| Formula | Space group | Case | Theory | Result |
|---|---|---|---|---|
| B6As5N | P31m | - | MACE-MPA-0+D3(BJ) (machine-learned potential) | lowest optical phonon at the zone centre (negative if imaginary) 147.5 cm⁻¹ |
| Sc2Se2Te | - | 2D sheet | rSCAN | hole mass (harmonic mean over directions) 0.185 m_e |